Computed values

| Crystal | Space group | System | Theory | Result |
|---|---|---|---|---|
| Pb2SiC | R3m | at 0.5 GPa | GAM | mean density of states in a window of roughly ±0.2 eV centred on EF 0.291 states/eV per atom |
| VPtTe4 | P2/m | - | LDA | average volume per atom 24.8 Å3/atom |
| Ba6SnSiO2 | #123 | - | GGA-PBEsol | formation energy from the elements -1.39 eV/atom |
| CoPt3Ni3 | #44 | - | r²SCAN | net spin moment 0.78 Bohr magnetons per atom |